DFT results

At the r²SCAN level, hexagonal Ca1 Ga6 Pd4 (space group No. 187) shows a theoretical density of 7.86 g/cc, an energy relative to competing phases of 54 meV/atom, a crystal binding energy relative to isolated atoms of 3.83 eV atom⁻¹ and a total DOS at the Fermi energy of 0.31 per eV per atom.
At the r²SCAN+U level, NdCu3Ga4O12 (space group Im-3) shows a theoretical density of 6.80 g/cc and an energy relative to competing phases of 32 meV/atom.
According to r²SCAN, trigonal Cs24 In1 O48 Pr8 Sb15 (space group No. 156) has a theoretical density of 5.17 g/cc and an energy relative to competing phases of 17 meV/atom.
At the r²SCAN level, cubic Ho1 O6 Pr3 (space group No. 206) shows a theoretical density of 6.69 g/cc and an energy relative to competing phases of 22 meV/atom.
According to r²SCAN, monoclinic Cl3 Rb1 Zn1 (space group No. 4) has a theoretical density of 2.59 g/cc, an energy relative to competing phases of -1 meV/atom and a crystal binding energy relative to isolated atoms of 3.00 eV atom⁻¹.
According to r²SCAN, hexagonal Mg2 N1 Sn1 (space group No. 194) has a theoretical density of 4.47 g/cc, an energy relative to competing phases of 62 meV/atom, a crystal binding energy relative to isolated atoms of 3.43 eV atom⁻¹ and a total DOS at the Fermi energy of 0.25 per eV per atom.
At the r²SCAN level, FeGa (space group P4/mmm) shows a theoretical density of 8.10 g/cc, an energy relative to competing phases of 17 meV/atom, a crystal binding energy relative to isolated atoms of 3.85 eV atom⁻¹ and a total DOS at the Fermi energy of 0.21 per eV per atom.
At the r²SCAN level, tetragonal Ge1 Se1 Ti1 (space group No. 129) shows a theoretical density of 6.47 g/cc, an energy relative to competing phases of 52 meV/atom, a crystal binding energy relative to isolated atoms of 4.55 eV atom⁻¹ and a total DOS at the Fermi energy of 0.24 per eV per atom.
At the r²SCAN+rVV10 level, monoclinic In4 S2 Se3 (space group No. 12) shows a theoretical density of 4.93 g/cc, an energy relative to competing phases of 87 meV/atom and a crystal binding energy relative to isolated atoms of 3.38 eV atom⁻¹.
According to r²SCAN, orthorhombic Al1 Ca2 Pt2 (space group No. 43) has a theoretical density of 7.65 g/cc, an energy relative to competing phases of 29 meV/atom, a crystal binding energy relative to isolated atoms of 4.88 eV atom⁻¹ and a total DOS at the Fermi energy of 0.40 per eV per atom.
According to r²SCAN+rVV10, orthorhombic In3 Mg3 Y2 (space group No. 47) has a theoretical density of 5.18 g/cc, an energy relative to competing phases of 24 meV/atom, a crystal binding energy relative to isolated atoms of 3.19 eV atom⁻¹ and a total DOS at the Fermi energy of 0.42 per eV per atom.
According to HSE, monoclinic Fe4 Mg1 O16 Rh3 Zn4 (space group No. 12) has a theoretical density of 5.93 g/cc and an energy relative to competing phases of 19 meV/atom.
According to optB86b-vdW, orthorhombic Si2 Te1 (space group No. 59) has a theoretical density of 4.10 g/cc, an energy relative to competing phases of 102 meV/atom and a total DOS at the Fermi energy of 0.14 per eV per atom.
According to r²SCAN+rVV10, cubic O1 Sb1 Sc3 (space group No. 221) has a theoretical density of 5.27 g/cc, an energy relative to competing phases of 215 meV/atom, a crystal binding energy relative to isolated atoms of 5.28 eV atom⁻¹ and a total DOS at the Fermi energy of 1.04 per eV per atom.
At the r²SCAN+rVV10 level, trigonal Bi2 Sn2 Te5 (space group No. 164) shows a theoretical density of 7.11 g/cc, an energy relative to competing phases of 3 meV/atom and a crystal binding energy relative to isolated atoms of 3.00 eV atom⁻¹.
According to r²SCAN+rVV10, triclinic C32 Ni7 O32 Pb1 (space group No. 1) has a theoretical density of 2.13 g/cc, an energy relative to competing phases of 461 meV/atom and a crystal binding energy relative to isolated atoms of 5.80 eV atom⁻¹.